Simulation summary

| Compound | Case | Functional | net magnetic moment μ [Bohr magnetons per atom] |
|---|---|---|---|
| BiVBr6 | sheet | DFT (PBEsol) | 0.25 |